Simulation summary

compound; space group; system; functional; remark; calculated VBM–CBM gap [eV]
Mo3Se4Te2; P3m1; -; LDA; -; 0.56
Au6Si; R-3; -; HSE06; -; 0.00
La2NiPtO6; C2/m; magnetic ordering: 120° spiral; HSE06; -; 3.32
K2ZrTaO6; Fm-3m; +0.75% biaxial strain in the (001) plane; HSE06; -; 0.00
LiOsBr6; R-3m; at 1 GPa; HSE06; -; 0.94
CuZnHgBS4; I-4; on the lattice of CuZnHgBSe4; PBE0; -; 2.02
BiPSe3; P2_1/m; -; PBE0; -; 1.19
Ag2CdSiSeTe3; Cm; 50% unlike-species pairs, P1 ordering; HSE06; doubtful: the differences between the cells may be largely numerical noise or rounding; 1.11